{"formula": "orthorhombic La2NiS", "sg": "Cmcm, orthorhombic", "xc": "r2SCAN meta-GGA", "electric field gradient (EFG) V_zz at nickel nuclei [×10²¹ V/m²]": 5.07, "η of the EFG at Ni": 0.14, "Ni NQCC (absolute value) [MHz]": 19.8, "Ni NQR frequency ν_NQR (highest line) [MHz]": 9.95, "electric field gradient (EFG) V_zz at sulfur nuclei [×10²¹ V/m²]": 0.77, "η of the EFG at S": 0.66}
{"formula": "tetragonal AsFLaRu", "sg": "P4/nmm, tetragonal", "xc": "r2SCAN meta-GGA", "electric field gradient (EFG) V_zz at fluorine nuclei [×10²¹ V/m²]": 0.71, "η of the EFG at F": 0.00}
{"formula": "tetragonal AsLa2Ni4Sb3", "sg": "P-4m2, tetragonal", "xc": "r2SCAN meta-GGA", "electric field gradient (EFG) V_zz at lanthanum nuclei [×10²¹ V/m²]": 0.74, "η of the EFG at La": 0.71, "La NQCC (absolute value) [MHz]": 3.69, "La NQR frequency ν_NQR (highest line) [MHz]": 0.748, "electric field gradient (EFG) V_zz at arsenic nuclei [×10²¹ V/m²]": -11.7, "η of the EFG at As": 0.00}
{"formula": "tetragonal KPPdS4", "sg": "I4/mcm, tetragonal", "xc": "r2SCAN+rVV10", "electric field gradient (EFG) V_zz at potassium nuclei [×10²¹ V/m²]": 1.22, "η of the EFG at K": 0.00, "K NQCC (absolute value) [MHz]": 1.78, "K NQR frequency ν_NQR (highest line) [MHz]": 0.890, "electric field gradient (EFG) V_zz at phosphorus nuclei [×10²¹ V/m²]": -1.46, "η of the EFG at P": 0.00}
{"formula": "rhombohedral As3PSe4Y8", "sg": "R-3m, rhombohedral", "xc": "r2SCAN meta-GGA", "electric field gradient (EFG) V_zz at arsenic nuclei [×10²¹ V/m²]": 0.99, "η of the EFG at As": 0.42, "As NQCC (absolute value) [MHz]": 7.42, "As NQR frequency ν_NQR (highest line) [MHz]": 3.82, "electric field gradient (EFG) V_zz at phosphorus nuclei [×10²¹ V/m²]": 0.52, "η of the EFG at P": 0.00}
{"formula": "monoclinic Ga2IrSc", "sg": "P2_1/m, monoclinic", "xc": "r2SCAN meta-GGA", "electric field gradient (EFG) V_zz at scandium nuclei [×10²¹ V/m²]": -4.32, "η of the EFG at Sc": 0.75, "Sc NQCC (absolute value) [MHz]": 23.0, "Sc NQR frequency ν_NQR (highest line) [MHz]": 4.62, "electric field gradient (EFG) V_zz at gallium nuclei [×10²¹ V/m²]": 4.93, "η of the EFG at Ga": 0.09}
{"formula": "rhombohedral Se8SnZr4", "sg": "R-3m, rhombohedral", "xc": "r2SCAN+rVV10", "electric field gradient (EFG) V_zz at tin nuclei [×10²¹ V/m²]": -0.91, "η of the EFG at Sn": 0.00}
{"formula": "Ti2VSi2", "sg": "P4/mbm", "xc": "r2SCAN meta-GGA", "electric field gradient (EFG) V_zz at titanium nuclei [×10²¹ V/m²]": -1.22, "η of the EFG at Ti": 0.99, "Ti NQCC (absolute value) [MHz]": 7.26, "Ti NQR frequency ν_NQR (highest line) [MHz]": 1.39, "electric field gradient (EFG) V_zz at vanadium nuclei [×10²¹ V/m²]": 1.49, "η of the EFG at V": 0.04}
{"formula": "monoclinic potassium tetrafluoroargentate(II)", "xc": "r2SCAN meta-GGA", "electric field gradient (EFG) V_zz at potassium nuclei [×10²¹ V/m²]": -1.54, "η of the EFG at K": 0.25, "K NQCC (absolute value) [MHz]": 2.25, "K NQR frequency ν_NQR (highest line) [MHz]": 1.14, "electric field gradient (EFG) V_zz at silver nuclei [×10²¹ V/m²]": -10.1, "η of the EFG at Ag": 0.13}
{"formula": "trigonal BiCNY3", "sg": "P-3m1, trigonal", "xc": "r2SCAN meta-GGA", "electric field gradient (EFG) V_zz at carbon nuclei [×10²¹ V/m²]": 0.77, "η of the EFG at C": 0.00, "electric field gradient (EFG) V_zz at bismuth nuclei [×10²¹ V/m²]": -84.2, "η of the EFG at Bi": 0.00, "Bi NQCC (absolute value) [MHz]": 860, "Bi NQR frequency ν_NQR (highest line) [MHz]": 143}
{"formula": "triclinic C20H10F2N2O2", "sg": "P-1, triclinic", "xc": "r2SCAN+rVV10", "electric field gradient (EFG) V_zz at oxygen nuclei [×10²¹ V/m²]": 17.9, "η of the EFG at O": 0.80, "O NQCC (absolute value) [MHz]": 11.1, "O NQR frequency ν_NQR (highest line) [MHz]": 3.03, "electric field gradient (EFG) V_zz at nitrogen nuclei [×10²¹ V/m²]": -7.83, "η of the EFG at N": 0.17}
{"formula": "trigonal Bi2Cl9CsTl2", "sg": "P-3m1, trigonal", "xc": "r2SCAN+rVV10", "electric field gradient (EFG) V_zz at bismuth nuclei [×10²¹ V/m²]": -5.88, "η of the EFG at Bi": 0.00, "Bi NQCC (absolute value) [MHz]": 60.0, "Bi NQR frequency ν_NQR (highest line) [MHz]": 10.0}
{"formula": "tetragonal Ir2TaTi5", "sg": "P-4m2, tetragonal", "xc": "r2SCAN meta-GGA", "electric field gradient (EFG) V_zz at tantalum nuclei [×10²¹ V/m²]": 39.0, "η of the EFG at Ta": 0.00, "Ta NQCC (absolute value) [MHz]": 2993, "Ta NQR frequency ν_NQR (highest line) [MHz]": 641}
{"formula": "orthorhombic La2Pd2Pt", "sg": "Immm, orthorhombic", "xc": "r2SCAN meta-GGA", "electric field gradient (EFG) V_zz at lanthanum nuclei [×10²¹ V/m²]": 6.25, "η of the EFG at La": 0.50, "La NQCC (absolute value) [MHz]": 31.1, "La NQR frequency ν_NQR (highest line) [MHz]": 6.50, "electric field gradient (EFG) V_zz at palladium nuclei [×10²¹ V/m²]": 18.4, "η of the EFG at Pd": 0.14}
{"formula": "NaScAt4", "sg": "P2/m", "xc": "r2SCAN+rVV10", "electric field gradient (EFG) V_zz at sodium nuclei [×10²¹ V/m²]": -0.23, "η of the EFG at Na": 0.75, "Na NQCC (absolute value) [MHz]": 0.572, "Na NQR frequency ν_NQR (highest line) [MHz]": 0.311, "electric field gradient (EFG) V_zz at scandium nuclei [×10²¹ V/m²]": -2.02, "η of the EFG at Sc": 0.05}
{"formula": "LaSeS", "sg": "P4/nmm", "xc": "r2SCAN meta-GGA", "electric field gradient (EFG) V_zz at sulfur nuclei [×10²¹ V/m²]": -2.95, "η of the EFG at S": 0.00, "S NQCC (absolute value) [MHz]": 4.95, "S NQR frequency ν_NQR (highest line) [MHz]": 2.47}
{"formula": "CuTi4N3", "sg": "P63/mmc", "xc": "r2SCAN meta-GGA", "electric field gradient (EFG) V_zz at copper nuclei [×10²¹ V/m²]": -6.74, "η of the EFG at Cu": 0.00, "Cu NQCC (absolute value) [MHz]": 35.9, "Cu NQR frequency ν_NQR (highest line) [MHz]": 17.9}
{"formula": "hexagonal LaPdRhSn", "sg": "P-6m2, hexagonal", "xc": "r2SCAN meta-GGA", "electric field gradient (EFG) V_zz at tin nuclei [×10²¹ V/m²]": 16.8, "η of the EFG at Sn": 0.00}
{"formula": "monoclinic C3Ge3Ti2V4", "sg": "C2/c, monoclinic", "xc": "r2SCAN meta-GGA", "electric field gradient (EFG) V_zz at titanium nuclei [×10²¹ V/m²]": -0.44, "η of the EFG at Ti": 0.43, "Ti NQCC (absolute value) [MHz]": 2.62, "Ti NQR frequency ν_NQR (highest line) [MHz]": 0.551}
{"formula": "CrRh2Pd", "sg": "P4/mmm", "xc": "r2SCAN meta-GGA", "electric field gradient (EFG) V_zz at chromium nuclei [×10²¹ V/m²]": -1.30, "η of the EFG at Cr": 0.00, "Cr NQCC (absolute value) [MHz]": 4.72, "Cr NQR frequency ν_NQR (highest line) [MHz]": 2.36, "electric field gradient (EFG) V_zz at rhodium nuclei [×10²¹ V/m²]": 1.18, "η of the EFG at Rh": 0.00}
{"formula": "Na2NiPtO4", "sg": "P2/m", "xc": "r2SCAN+U", "electric field gradient (EFG) V_zz at nickel nuclei [×10²¹ V/m²]": 4.82, "η of the EFG at Ni": 0.02, "Ni NQCC (absolute value) [MHz]": 18.9, "Ni NQR frequency ν_NQR (highest line) [MHz]": 9.45}
{"formula": "orthorhombic BaGa2Sr", "sg": "Amm2, orthorhombic", "xc": "r2SCAN meta-GGA", "electric field gradient (EFG) V_zz at barium nuclei [×10²¹ V/m²]": 4.32, "η of the EFG at Ba": 0.48, "Ba NQCC (absolute value) [MHz]": 24.7, "Ba NQR frequency ν_NQR (highest line) [MHz]": 12.8, "electric field gradient (EFG) V_zz at strontium nuclei [×10²¹ V/m²]": 2.38, "η of the EFG at Sr": 0.14}
{"formula": "orthorhombic Cs2HfLi2Te4", "sg": "C222, orthorhombic", "xc": "r2SCAN+rVV10", "electric field gradient (EFG) V_zz at cesium nuclei [×10²¹ V/m²]": -2.97, "η of the EFG at Cs": 0.70, "Cs NQCC (absolute value) [MHz]": 0.246, "Cs NQR frequency ν_NQR (highest line) [MHz]": 0.050, "electric field gradient (EFG) V_zz at hafnium nuclei [×10²¹ V/m²]": 1.60, "η of the EFG at Hf": 0.16}
{"formula": "monoclinic CrO4Pd", "sg": "C2/c, monoclinic", "xc": "r2SCAN meta-GGA", "electric field gradient (EFG) V_zz at chromium nuclei [×10²¹ V/m²]": 0.31, "η of the EFG at Cr": 0.97, "Cr NQCC (absolute value) [MHz]": 1.14, "Cr NQR frequency ν_NQR (highest line) [MHz]": 0.651}
{"formula": "tetragonal PdPtRh2", "sg": "P4mm, tetragonal", "xc": "r2SCAN meta-GGA", "electric field gradient (EFG) V_zz at palladium nuclei [×10²¹ V/m²]": 1.41, "η of the EFG at Pd": 0.00, "Pd NQCC (absolute value) [MHz]": 22.4, "Pd NQR frequency ν_NQR (highest line) [MHz]": 6.73}
{"formula": "hexagonal BaZn5", "sg": "P6/mmm, hexagonal", "xc": "r2SCAN meta-GGA", "electric field gradient (EFG) V_zz at barium nuclei [×10²¹ V/m²]": 2.84, "η of the EFG at Ba": 0.00, "Ba NQCC (absolute value) [MHz]": 16.2, "Ba NQR frequency ν_NQR (highest line) [MHz]": 8.11}
{"formula": "orthorhombic AuIn2La5", "sg": "Pbam, orthorhombic", "xc": "r2SCAN meta-GGA", "electric field gradient (EFG) V_zz at indium nuclei [×10²¹ V/m²]": 5.40, "η of the EFG at In": 0.28, "In NQCC (absolute value) [MHz]": 101, "In NQR frequency ν_NQR (highest line) [MHz]": 16.7}
{"formula": "CsGeON", "sg": "Pca21", "xc": "r2SCAN meta-GGA", "electric field gradient (EFG) V_zz at nitrogen nuclei [×10²¹ V/m²]": -7.49, "η of the EFG at N": 0.09, "N NQCC (absolute value) [MHz]": 3.70, "N NQR frequency ν_NQR (highest line) [MHz]": 2.86}
{"formula": "hexagonal InNY3", "sg": "P6_3/mmc, hexagonal", "xc": "r2SCAN meta-GGA", "electric field gradient (EFG) V_zz at yttrium nuclei [×10²¹ V/m²]": -6.68, "η of the EFG at Y": 0.95, "electric field gradient (EFG) V_zz at indium nuclei [×10²¹ V/m²]": 3.75, "η of the EFG at In": 0.00, "In NQCC (absolute value) [MHz]": 70.0, "In NQR frequency ν_NQR (highest line) [MHz]": 11.7}
{"formula": "trigonal CaF6Zn2", "sg": "P-31m, trigonal", "xc": "r2SCAN meta-GGA", "electric field gradient (EFG) V_zz at calcium nuclei [×10²¹ V/m²]": -0.43, "η of the EFG at Ca": 0.00, "Ca NQCC (absolute value) [MHz]": 0.426, "Ca NQR frequency ν_NQR (highest line) [MHz]": 0.091, "electric field gradient (EFG) V_zz at zinc nuclei [×10²¹ V/m²]": 1.09, "η of the EFG at Zn": 0.00}
{"formula": "orthorhombic NNiSc3", "sg": "Cmcm, orthorhombic", "xc": "r2SCAN meta-GGA", "electric field gradient (EFG) V_zz at nickel nuclei [×10²¹ V/m²]": 1.78, "η of the EFG at Ni": 0.06, "Ni NQCC (absolute value) [MHz]": 6.96, "Ni NQR frequency ν_NQR (highest line) [MHz]": 3.48, "electric field gradient (EFG) V_zz at nitrogen nuclei [×10²¹ V/m²]": -0.42, "η of the EFG at N": 0.40}
{"formula": "tetragonal As2CeO8Sr", "sg": "I-4, tetragonal", "xc": "r2SCAN meta-GGA", "electric field gradient (EFG) V_zz at strontium nuclei [×10²¹ V/m²]": -1.50, "η of the EFG at Sr": 0.00, "Sr NQCC (absolute value) [MHz]": 11.1, "Sr NQR frequency ν_NQR (highest line) [MHz]": 1.85, "electric field gradient (EFG) V_zz at cerium nuclei [×10²¹ V/m²]": -2.74, "η of the EFG at Ce": 0.00}